Calculated properties

- a-InGaZnO4 cooled at a rate of 270 × 10¹² K/s, O atom (bonded to 2 In, 1 Ga and 1 Zn; 3.92 Å from the defect) at interstitial H (charge +1; as a hydroxyl; nearest metals Zn at 2.4 Å, Zn at 2.5 Å, Ga at 2.6 Å, In at 2.8 Å and Zn at 2.8 Å): LAK on r²SCAN geometries (remark: such values missed their lab check; a learned potential made the glass; includes a lasting rearrangement of the glass) ¹⁷O quadrupole coupling C_Q (eQV_zz/h) 2.89 MHz